Calculated properties

According to rev-vdW-DF2, a bilayer of GaSe-type GaInS2 (S-Ga-In-S from the bottom) on SnSe2 in AbC BccB stacking (sites lettered from the bottom, anions in capitals, strained to a common lattice) (remark: not checked against measurements; sensitive to the choice of valence shells) has an energy relative to AbC AbbA stacking of 7.57 meV per unit cell and an interlayer spacing between the facing atomic planes of 3.086 Å. According to DFT-LDA, a bilayer of GaSe-type Ga2SSe (S-Ga-Ga-Se from the bottom) on HfS2 in AbC CaaC stacking (sites lettered from the bottom, anions in capitals, strained to a common lattice) (remark: not checked against measurements) has an energy relative to AbC AbbA stacking of 65.54 meV per unit cell, an interlayer spacing between the facing atomic planes of 3.536 Å and an electrostatic potential step (vacuum above minus below) of 361.0 mV. At the DFT-LDA level, a bilayer of GaSe-type Ga2SeTe (Te-Ga-Ga-Se from the bottom) on SnSe2 midway between AbC AbbA and AbC BccB stacking (sites lettered from the bottom, anions in capitals, strained to a common lattice) (remark: not checked against measurements; rough, as the gap is nearly or fully closed) shows an energy relative to AbC AbbA stacking of 27.88 meV per unit cell, an interlayer spacing between the facing atomic planes of 3.191 Å and an electrostatic potential step (vacuum above minus below) of 163.1 mV.